According to DD-r2SCANH+SOC, Fr2KInH2F4 (I4/mmm, tetragonal) has a calculated energy band gap of 8.57 eV.